{"formula": "hydroxylated β-Ga2O3(010) surface with 5.8 terminal and 5.8 bridging OH groups per nm²", "case": "O atom (in CHO2; bonded to C, and to Ga of the surface; accepting an H bond from O) of reacted HCOOH (split into CHO2 (on Ga) and H (on O)), coverage 0.73 per nm²", "xc": "r2SCAN on r2SCAN+rVV10 geometries", "remark": "other products may be lower", "Bader charge of O (ground state) [e]": -1.26, "Bader charge of O (with the core hole, counting its charge) [e]": -0.74, "adsorbate's gain of Bader electrons with the core hole (which overstates the charge transfer)": 0.22}
{"formula": "monoclinic HfO2", "sg": "P21/c", "case": "La on Hf's site next to Nb on Hf's site, charge 0, atom: O with 1 Nb at 1.95 Å and 2 Hf at 2.13 to 2.18 Å, 1.9 Å from the defect", "xc": "r²SCAN", "Bader charge of O (ground state) [e]": -1.23, "change in the Bader charge of O (from the perfect crystal) [e]": 0.06}
{"formula": "monoclinic ZrO2", "sg": "P21/c", "case": "C on O's site next to Ti on Zr's site, charge -2, on the O site with 4 Zr at 2.15 to 2.27 Å", "xc": "r²SCAN", "Bader charge of O (one atom 3.0 Å from the defect's centre) [e]": -1.30, "Bader charge of O (one atom 3.1 Å from the defect's centre) [e]": -1.30, "Bader charge of O (one atom 3.2 Å from the defect's centre, the lower in value of 2 sorts there) [e]": -1.34, "Bader charge of O (one atom 3.2 Å from the defect's centre, the higher in value of 2 sorts there) [e]": -1.28, "Bader charge of Zr (one atom 3.4 Å from the defect's centre) [e]": 2.65, "Bader charge of O (one atom 3.4 Å from the defect's centre) [e]": -1.35}
{"formula": "hexagonal La2O3", "sg": "P-3m1", "case": "Y on La's site next to interstitial O, charge -2, on the O site with 4 La at 2.37 to 2.45 Å, atom: O with 4 La at 2.26 to 3.06 Å and 4 O at 2.69 to 2.85 Å, part of the defect", "xc": "r²SCAN", "Bader charge of O (ground state) [e]": -1.33}
{"formula": "hydroxylated α-Al2O3(0001) surface with 15.3 bridging OH groups per nm²", "case": "O atom (in a molecule with no bond to the surface; bonded to C and Si; one of 4 alike) of intact adsorbed Si(OEt)4, coverage 0.73 per nm²", "xc": "r2SCAN on r2SCAN+rVV10 geometries", "Bader charge of O (ground state) [e]": -1.39, "Bader charge of O (with the core hole, counting its charge) [e]": -0.78, "adsorbate's gain of Bader electrons with the core hole (which overstates the charge transfer)": 0.05, "range of the initial-state O 1s shifts over the like atoms (highest less lowest) [eV]": 0.32}
{"formula": "amorphous SiO2 with 2.1 OSiMe3 and 2.1 OH per nm²", "case": "surface O atom (bonded to H and Si, and to Hf of the adsorbate; donating an H bond to O; 2.8 Å below the adsorbate-free surface's top heavy atom; one of 2 alike) beside intact adsorbed HfCl4, coverage 0.69 per nm²", "xc": "r2SCAN on r2SCAN+rVV10 geometries", "remark": "one small patch, and a learned potential made the glass; the surface is metastable, as it has a lower form", "Bader charge of O (ground state) [e]": -1.53, "Bader charge of O (with the core hole, counting its charge) [e]": -0.94}
{"formula": "rutile TiO2", "case": "Ga_Ti–H_i pair, charge 0", "xc": "r²SCAN", "Bader charge of O (one atom 1.1 Å from the defect's centre) [e]": -1.30, "Bader charge of O (one atom 1.7 Å from the defect's centre) [e]": -1.19, "Bader charge of O (one atom 2.2 Å from the defect's centre) [e]": -1.19, "Bader charge of O (one atom 2.4 Å from the defect's centre) [e]": -1.19, "Bader charge of Ti (one atom 2.5 Å from the defect's centre) [e]": 2.34, "Bader charge of O (mean over 2 atoms 2.7 Å from the defect's centre) [e]": -1.19}
{"formula": "clean (100) surface of TiN", "case": "O atom (bonded to C, and to Ti of the surface) of intact adsorbed COS, coverage 0.86 per nm²", "xc": "r2SCAN on r2SCAN+rVV10 geometries", "Bader charge of O (ground state) [e]": -1.20, "Bader charge of O (with the core hole, counting its charge) [e]": -0.75, "adsorbate's gain of Bader electrons with the core hole (which overstates the charge transfer)": 0.78}
{"formula": "hydroxylated wurtzite ZnO(0001) (5.6 bridging OH/nm²)", "case": "surface O atom (bonded to H and Zn, and to Zn of the adsorbate; donating an H bond to O; 0.6 Å above the adsorbate-free surface's top heavy atom; one of 2 alike) beside reacted ZnEt2 (split into C2H5Zn (on O) and C2H5 (on Zn)), coverage 0.92 per nm²", "xc": "r2SCAN on r2SCAN+rVV10 geometries", "remark": "the slab has an unscreened polarization field; other products may be lower", "Bader charge of O (ground state) [e]": -1.31, "Bader charge of O (with the core hole, counting its charge) [e]": -0.83, "range of the initial-state O 1s shifts over the like atoms (highest less lowest) [eV]": 0.12}